First-principles data

With RPBE//rev-vdW-DF2, we obtain for the reaction H2* → 2 H* on Mo(110) precovered with 1.7 PhMe per nm² (1.75 nm² cell) (remark: not checked against measurements; the search may have missed a lower arrangement of the layer) a reaction energy with each species adsorbed separately of -1.18 eV. With RPBE//rev-vdW-DF2, we obtain for CHNC adsorbed on the Pt (111) facet (remark: the same calculation in rev-vdW-DF2 missed its lab check) a formation energy taking CH₄(g), NH₃(g) and H₂(g) as reference states of 4.58 eV. With DFT (LDA), we obtain for polar orthorhombic (Pca21) ZrO₂ with Mg on 3.12% of the cation sites and Ta on 6.25% of the cation sites (stress-free, one quasi-random Zr29Ta2MgO64 cell, uniform polarization reversal with the polar and spacer layers swapping roles) (remark: not checked against measurements) a total energy change on polarization reversal with the dopant configuration frozen of -0.9 meV per formula unit and a spontaneous polarisation along c, taken as half the switched charge of 56.3 μC cm⁻². Calculations on the reaction Ni(EtCp)2* → Ni(cyclo[C(CHCH3)CHCHCHCH])(EtCp)* + H* on Ni/Si-terminated NiSi(111) precovered with 1.3 (EtCp) per nm² (1.54 nm² cell) with harmonic transition-state theory on r2SCAN+rVV10//rev-vdW-DF2 (remark: the same calculation in rev-vdW-DF2 missed its lab check on clean surfaces' barriers; any barrier to entering the layer is left out) yield a common logarithm of the reaction probability per surface collision from the gas phase at 300 °C, layer blocking not included of 0.0. With ωB97M-V/SMD//B3LYP-D4, we obtain for the Si(OH)₃-OAs(OH)₂ + H₂F₃⁻ reaction in water (Si–O cleavage, cluster model of arsenic-doped oxide) (3 further explicit waters, etchant at 1 mol/L, associative path) (remark: this method missed its lab check; in ωB97M-V/SMD it lies below a neighboring minimum, so is no barrier from that side) a ΔG(TS3, Si–O cleavage + H transfer) vs. separated reactants at 25 °C of 14.4 kJ/mol. Calculations on O vacancy in amorphous In–Ga–Zn–O with a cation ratio In:Ga:Zn of 3:2:1 (mean over 5 sites with 2 In + 1 Ga + 1 Zn around the O site) with hybrid DFT (HSE06) (remark: a learned potential made the glass; not checked against measurements) yield a lowest vacancy hopping barrier for a single hop in the +2 charge state of 0.50 eV. With r2SCAN molecular dynamics, we obtain for the recoil ejection of CuO from the surface of initially bare Cu(111), then modified (added O: 9.1 per nm²) (kick along the outward normal to the group CuO as a whole with ligands that it shared with its neighbours, which has 6 Cu-Cu, 1 Cu-O and 2 O-Cu bonds to the surface and whose Cu lies 0.75 Å below the highest atom, 0.66 nm² cell at 0 K, one trajectory after a recoil of 11.09 eV) (remark: may be off, as the trajectory didn't conserve energy well) a change in CuO height from 0 to 106.34 fs of 3.55 Å and a change in CuO height from 0 to 128.87 fs of 4.00 Å. With r2SCAN on HSE06 geometries, we obtain for the complex formed by a N dopant on an O site and a F dopant on an O site in hafnon (hafnium silicate) (charge -1, spin 1/2, about Cs symmetry, nucleus: O with 1 Si at 1.64 Å and 2 Hf at 2.07 to 2.34 Å, 2.88 Å from the atom with the most spin, mean of 2 alike) (remark: this charge is never the stable one; in a test radical the isotropic part was over 25% off the all-electron value) an a_iso(¹⁷O) of -48.5 MHz and an A_dip(¹⁷O) (A∥ = A_iso + 2A_dip) of -9.28 MHz.